DFT results

1. SnGe4Si (P3m1), (11-20) surface, 8.2 Å film, hydrogen-capped: r2SCAN ionization potential 4.65 eV
2. VCrH (Cm, #8), (010) face, 4.3 Å film: MACE-MPA-0 (machine-learned potential) surface energy 2.74 J/m²
3. wakefieldite (YVO4): HSEsol calculated band gap 4.41 eV [experimental value: band gap 3.7 eV (phosphor host, Eu activated)]
4. CoPd (P-6m2, #187), (11-20) face, 5.3 Å film: PBEsol mean distance to the nearest neighbour 2.397 Å, distance between the film's outermost nuclei 4.106 Å, shortest distance between two atoms 2.294 Å
5. SnGe3F8 (C2): PBEsol volume 16.1 Å³ per atom
6. Ta3SbO10 (Pm, #6), neutral v_O center (site 8 of 10), 28-atom cell: PBEsol mean outward shift of the defect site's first shell of neighbours -0.026 Å, largest shift of a host atom 0.616 Å
7. TiVP4O14 (P1): r2SCAN calculated widest gap near the Fermi level 1.129 eV, calculated gap between filled and empty levels 0.726 eV
8. tetragonal gamma-LiAlO2, (001) face, 4.7 Å film: PBEsol mean distance to the nearest neighbour 1.732 Å, distance between the film's outermost nuclei 3.344 Å, shortest distance between two atoms 1.669 Å